According to HSE06+D3, AuS2Br (C2221) (remark: without LO-TO splitting) has a top zone-centre optical mode of 659 cm^-1. At the PBEsol level, AgInSiSe$_{4}$ (#82) (remark: without LO-TO splitting) shows a top zone-centre optical mode of 407 cm^-1. According to PBEsol, Y$_{4}$O (#221) has a volume of 23.3 Å^3/atom. At the MACE-MPA-0 (machine-learned potential) level, CsAlSeS (#40) (+1% uniaxial strain along [001]) shows an energy relative to the unstrained structure of 0.117 meV atom⁻¹ and a uniaxial stress (tension positive) of 0.104 GPa.